DFT results

At the HISS level, an N vacancy near the Si3N4/polar-GaN interfaces (3.3 Å inside GaN from its N-polar (000-1) interface with Si3N4 (interface 2), bonded to 4 Ga) (remark: one site in one model; a metastable level in HSE06; the same calculation in HSE06 missed its lab check) shows a trap energy E_T − E_V for the +3/+2 transition, with respect to the GaN valence band of 1.05 eV and a trap energy E_T − E_V for the +2/+1 transition, with respect to the GaN valence band of 1.04 eV.
According to HSE06, an Al vacancy complexed with O on the N site (V(Al)–O(N)) in aluminum nitride (lowest-energy structure taken separately for each charge) (remark: the spin is unsure; not checked against measurements) has a thermodynamic transition level ε(0/-1) relative to the valence band maximum at a hydrostatic volumetric strain of -1.5% of 1.971 eV, a thermodynamic transition level ε(0/-1) relative to the valence band maximum at a hydrostatic volumetric strain of +1.5% of 1.951 eV, a thermodynamic transition level ε(0/-1) relative to the valence band maximum under -2% biaxial strain in the (001) plane of 2.145 eV, a thermodynamic transition level ε(0/-1) relative to the valence band maximum under +2% biaxial strain in the (001) plane of 1.736 eV, a Fermi level above E_V at which the stable charge state changes between 0 and -1, for the lowest-energy defect orientation at -1% strain under uniaxial stress along [100] of 1.999 eV and a Fermi level above E_V at which the stable charge state changes between 0 and -1, for the lowest-energy defect orientation at +1% strain under uniaxial stress along [100] of 1.917 eV.
According to HSE06-D3(BJ)//r²SCAN+rVV10, the reaction Sc(HCOO)* + HCOOH(g) → Sc(HCOO)2* + H* (on O) at a top Sc atom (originally bonded to 5 O) on bare (111) facet of bixbyite-structured Sc2O3 (periodic surface cell, 1.67 nm² in area) (remark: not checked against measurements; a state may be metastable) has a reaction energy ΔE for taking up the ligand of -1.26 eV.
At the r²SCAN+rVV10 level, a surface O atom (bonded to 2 Si, and to Zr of the adsorbate; 1.4 Å below the adsorbate-free surface's top heavy atom) beside reacted Zr(NEtMe)4 (split into C9H24N3Zr (on O and Si) and C3H8N (on Si)) on dehydrated a-SiO2 (strained, exposed Si sites, 1.4 free OH nm⁻²) (adsorbate coverage of 0.69 per nm²) (remark: one small patch, and a learned potential made the glass; the surface is metastable, as it has a lower form; other products may be lower) shows a min. O-Si bond distance of 1.67 angstrom, a largest bond length d(O–Si) of 1.72 angstrom and an O–Zr bond length to the adsorbate of 2.58 angstrom.
At the optB88-vdW//rev-vdW-DF2 level, the reaction Ir(cod)* → Ir(cyclo[CH2CH2CHCHCH2CHCHCH])* + H* on Al/Ir-terminated IrAl(110) (cod: 1,5-cyclooctadiene) (remark: the same calculation in rev-vdW-DF2 missed its lab check) shows an energy barrier for the surface reaction from the adsorbed initial state of 1.17 eV.
According to PBEsol on r²SCAN+rVV10 geometries, c-CeO2(100) (fluorite, Fm-3m, free-standing slab, 7 cation layers) (uncovered surfaces) (remark: not checked against measurements) has a surface energy γ (mean of both faces) of 1.6 J m-2, an energy relative to the bulk cubic (fluorite, Fm-3m) phase of 431.2 meV per cation and an absolute electrostatic potential energy difference between the vacuum regions on either side of the slab of 0.00 eV.
At the HSE06 on r²SCAN+rVV10 geometries level, a T-phase (P42/nmc) HfO2 (001) film with 2 layers of metal ions and vacuum on both sides (indices w.r.t. 3.6×3.6×5.2 Å cell, O swapped for 2 F on both sides, 2× per side per 25 Å²) (remark: not checked against measurements; the film left that phase as it relaxed, and what it became depends on the search) shows an area-normalized excess energy ΔE/2A (average of both faces, relative to the crystal and free HF and H2O at 0 K) of -1.387 J m-2, an energy measured from bulk monoclinic (P21/c) and reservoirs of free HF and H2O at 0 K of -945.6 meV per cation and an absolute electrostatic potential energy difference between the vacuum regions on either side of the slab of 0.00 eV.
At the HSE06 on r²SCAN geometries level, a Zn atom (neighbours O at 1.91, 2.09 and 2.09 Å; H at 1.60 Å; nearest metal Ga at 2.82 Å; 1.6 Å from the defect) at an O vacancy holding one H (charge -1; as H on metal; the missing O was bonded to 2 In and 1 Zn; nearest metals In at 1.8 Å, In at 1.8 Å, Zn at 2.0 Å, Ga at 3.0 Å and Ga at 3.4 Å) in amorphous InGaZnO4 quenched at 3 K/ps (remark: such values missed their lab check; a learned potential made the glass; metals trap two of the electrons, and in HSE06 such forms are almost never as stable as charge +1) shows a ⁶⁷Zn quadrupolar coupling constant C_Q of 27.2 MHz and an asymmetry parameter of the nuclear quadrupole interaction of 0.60.